Simulation summary

Q: What does HSE06 give for Ir1 P1 Te1 [Pbca]?
A: The computed energy band gap is 1.53 eV.